DFT results

Task: estimate the rev-vdW-DF2 result for Ti_Al in NiAl(100) (Al-terminated, top-plane site) (remark: this method missed its lab check on pure metals; the clean slab may be magnetic).
Answer: energy to replace one aluminum atom with titanium using the elemental solids as reservoirs 0.38 eV